First-principles data

With B2GP-PLYP-D3(BJ)//ωB97X-D3(BJ), we obtain for the gas-phase dissociative ionization e⁻ + ZnHMe → ZnH⁺ + CH3 + 2 e⁻ (remark: not checked against measurements) a thermochemical threshold energy at 0 K of 10.94 eV.

With ωB97M-V//ωB97X-D3(BJ), we obtain for the gas-phase dissociative electron attachment e⁻ + EtSH → CH3CHSH + H⁻ (parent molecule: ethanethiol) (remark: not checked against measurements) a thermochemical threshold energy at 0 K of 3.19 eV.

With B2GP-PLYP-D3(BJ)//ωB97X-D3(BJ), we obtain for the gas-phase dissociative ionization e⁻ + HfOCl2 → HfOCl + Cl⁺ + 2 e⁻ (remark: not checked against measurements) a thermochemical threshold energy at 0 K of 17.82 eV.

Calculations on the gas-phase dissociative ionization e⁻ + ZrCp2Cl2 → ZrCpCl2 + Cp⁺ + 2 e⁻ with ωB97M-V//ωB97X-D3(BJ) (remark: not checked against measurements) yield a thermochemical threshold energy at 0 K of 12.07 eV.

With r²SCAN-D4//ωB97X-D3(BJ), we obtain for the gas-phase dissociative electron attachment e⁻ + Al(NEt2)2 → Al(NEt2) + NEt2⁻ (remark: not checked against measurements) a thermochemical threshold energy at 0 K of 1.42 eV.

With ωB97M-V//ωB97X-D3(BJ), we obtain for the gas-phase dissociative electron attachment e⁻ + IrCp(C2H4) → Ir(C2H4)⁻ + Cp (remark: not checked against measurements; a ground state's spin is unsure; spin-contaminated) a thermochemical threshold energy at 0 K of 3.36 eV.

Calculations on the gas-phase dissociative ionization e⁻ + Sn(acac)2 → Sn(acac) + acac⁺ (rearranged) + 2 e⁻ (acac: acetylacetonato) with ωB97M-V//ωB97X-D3(BJ) (remark: not checked against measurements) yield a thermochemical threshold energy at 0 K of 11.91 eV.

With PBE0-D3(BJ)//ωB97X-D3(BJ), we obtain for the dissociative attachment process e + Hf(CF3)Cl3 → Cl + Hf(CF3)Cl2⁻ in the gas phase (remark: not checked against measurements) a thermochemical threshold energy at 0 K of 3.84 eV.

With ωB97M-V//ωB97X-D3(BJ), we obtain for electron-impact ion-pair formation from gas-phase PbS2 giving PbS⁺ and S⁻ (remark: not checked against measurements) a thermochemical threshold energy at 0 K of 8.39 eV.

Calculations on the gas-phase electron–YF3 collision process yielding the YF2⁺ fragment ion, a neutral F atom and 2 free electrons with r²SCAN-D4//ωB97X-D3(BJ) (remark: not checked against measurements) yield a thermochemical threshold energy at 0 K of 13.05 eV.

Calculations on electron-impact ion-pair formation from gas-phase SnCl2Br giving SnCl2⁺ and Br⁻ with ωB97M-V//ωB97X-D3(BJ) (remark: not checked against measurements) yield a thermochemical threshold energy at 0 K of 7.98 eV.

Calculations on the gas-phase dissociative ionization e⁻ + WO2(OiPr)2 → WO2(OiPr)⁺ + OiPr + 2 e⁻ with B2GP-PLYP-D3(BJ)//ωB97X-D3(BJ) (remark: not checked against measurements) yield a thermochemical threshold energy at 0 K of 13.23 eV.

Calculations on the MoOCl⁻ + OH channel of dissociative attachment to MoOCl(OH) in the gas phase with PBE0-D3(BJ)//ωB97X-D3(BJ) (remark: not checked against measurements; a ground state's spin is unsure) yield a thermochemical threshold energy at 0 K of 3.16 eV.

With r²SCAN-D4//ωB97X-D3(BJ), we obtain for the polar dissociation of an isolated SnFI2 molecule by electron impact to isomerized SnI2⁺ and F⁻ (remark: not checked against measurements) a thermochemical threshold energy at 0 K of 8.69 eV.

With CCSD(T)//ωB97X-D3(BJ), we obtain for the gas-phase ion-pair formation e⁻ + HN3 → N2H⁻ (as loosely held pieces) + N⁺ + e⁻ (parent molecule: hydrazoic acid) (remark: not checked against measurements) a thermochemical threshold energy at 0 K of 17.60 eV.

Calculations on the loss of O⁻ from AlOF2 on gas-phase electron attachment to leave neutral AlF2 with B2GP-PLYP-D3(BJ)//ωB97X-D3(BJ) (remark: not checked against measurements) yield a thermochemical threshold energy at 0 K of 3.12 eV.